With DFT-r2SCAN, we obtain for Ca2ZrIr4Ge3 (space group P-4m2) a real part of the relative permittivity at 633 nm of 3.2 and an imaginary relative permittivity (2nk) at 633 nm of 16. Calculations on tetragonal InZnRh4Sc2 (space group #123) with DFT-r2SCAN yield a real part of the relative permittivity at 633 nm of -5.1 and an imaginary relative permittivity (2nk) at 633 nm of 16. Calculations on tetragonal AuAg2AsSe4 (space group #82) with r2SCAN+rVV10 yield a real part of the relative permittivity at 633 nm of 8.9 and an imaginary relative permittivity (2nk) at 633 nm of 3.8. With DFT-r2SCAN, we obtain for hexagonal Pu (space group #194) a real part of the relative permittivity at 633 nm of -12 and an imaginary relative permittivity (2nk) at 633 nm of 31. With DFT-r2SCAN, we obtain for orthorhombic GaIr3La3 (space group #63) a real part of the relative permittivity at 633 nm of 0.51 and an imaginary relative permittivity (2nk) at 633 nm of 17. With DFT-r2SCAN, we obtain for TbNi4As2 (space group P42/mnm) a real part of the relative permittivity at 633 nm of -2.3 and an imaginary relative permittivity (2nk) at 633 nm of 15. With DFT-r2SCAN, we obtain for Sc4GeSe3 (space group I4/mmm) a real part of the relative permittivity at 633 nm of 5.0 and an imaginary relative permittivity (2nk) at 633 nm of 8.4. Calculations on tetragonal NbTaSe (space group #129) with r2SCAN+rVV10 yield a real part of the relative permittivity at 633 nm of -1.3 and an imaginary relative permittivity (2nk) at 633 nm of 16. With DFT-r2SCAN, we obtain for Zr3Co3Zn (space group Cmcm) a real part of the relative permittivity at 633 nm of -0.50 and an imaginary relative permittivity (2nk) at 633 nm of 27. Calculations on orthorhombic AlMn (space group #51) with DFT-r2SCAN yield a real part of the relative permittivity at 633 nm of -3.9 and an imaginary relative permittivity (2nk) at 633 nm of 24. With DFT-r2SCAN, we obtain for orthorhombic PdMg5Y (space group #63) a real part of the relative permittivity at 633 nm of -16 and an imaginary relative permittivity (2nk) at 633 nm of 16. With DFT-r2SCAN, we obtain for tetragonal BiRh2Mg (space group #139) a real part of the relative permittivity at 633 nm of -1.6 and an imaginary relative permittivity (2nk) at 633 nm of 23. With DFT-r2SCAN, we obtain for hexagonal GaIrV4C2 (space group #187) a real part of the relative permittivity at 633 nm of -0.03 and an imaginary relative permittivity (2nk) at 633 nm of 35. With DFT-r2SCAN, we obtain for rhombohedral Ga5Mo (space group #167) a real part of the relative permittivity at 633 nm of 13 and an imaginary relative permittivity (2nk) at 633 nm of 26. With r2SCAN+rVV10, we obtain for orthorhombic AgGe3Te4 (space group #44) a real part of the relative permittivity at 633 nm of -6.2 and an imaginary relative permittivity (2nk) at 633 nm of 44. Calculations on orthorhombic PtPdLa (space group #63) with DFT-r2SCAN yield a real part of the relative permittivity at 633 nm of 2.9 and an imaginary relative permittivity (2nk) at 633 nm of 18. Calculations on Sr2Ag3Ga (space group Pmm2) with DFT-r2SCAN yield a real part of the relative permittivity at 633 nm of -9.6 and an imaginary relative permittivity (2nk) at 633 nm of 9.5. With DFT-r2SCAN, we obtain for HfZr3N (space group Pm-3m) a real part of the relative permittivity at 633 nm of 0.51 and an imaginary relative permittivity (2nk) at 633 nm of 19. Calculations on orthorhombic Pd5CaB2 (space group #71) with DFT-r2SCAN yield a real part of the relative permittivity at 633 nm of -4.8 and an imaginary relative permittivity (2nk) at 633 nm of 27. With DFT-r2SCAN, we obtain for trigonal ZrHfO (space group #156) a real part of the relative permittivity at 633 nm of 3.6 and an imaginary relative permittivity (2nk) at 633 nm of 17. Calculations on orthorhombic NiRaH4 (space group #63) with DFT-r2SCAN yield a real part of the relative permittivity at 633 nm of 11 and an imaginary relative permittivity (2nk) at 633 nm of 3.9. With DFT-r2SCAN, we obtain for cubic HfYBa2O6 (space group #225) a real part of the relative permittivity at 633 nm of 2.7 and an imaginary relative permittivity (2nk) at 633 nm of 0.11. With DFT-r2SCAN, we obtain for hexagonal Sn3Zr5Ge (space group #193) a real part of the relative permittivity at 633 nm of 6.0 and an imaginary relative permittivity (2nk) at 633 nm of 22. With r2SCAN+rVV10, we obtain for tetragonal InCu2Bi2O4Se2 (space group #139) a real part of the relative permittivity at 633 nm of 7.0 and an imaginary relative permittivity (2nk) at 633 nm of 1.6.